1. Al2RhHf6 (No. 189): DFT-r2SCAN mean interband ε2 from 800 to 2500 nm 28
2. Ir3Ti2Y (No. 123): DFT-r2SCAN mean interband ε2 from 800 to 2500 nm 35
3. Zn2Ba2GeSi (No. 99): DFT-r2SCAN mean interband ε2 from 800 to 2500 nm 9.8
4. La8P3NTe4 (No. 166): r2SCAN+rVV10 mean interband ε2 from 800 to 2500 nm 8.8